Calculations on a free-standing (100) slab of nonpolar orthorhombic (Pbcn) Hf0.5Zr0.5O2 with 5 cation layers (orientation given in the axes of a 4.9 × 5.7 × 5.2 Å cell, Hf planes alternating with Zr planes, both faces clean) with LDA on r²SCAN+rVV10 geometries (remark: not checked against measurements; it may have no barrier to the lower form; only metastable) yield a specific surface energy (mean of both faces) of 2.1 J m⁻², an energy difference E − Em (m: bulk monoclinic P21/c phase) of 956.4 meV per cation and an absolute vacuum-level difference between the two surfaces of 0.00 eV.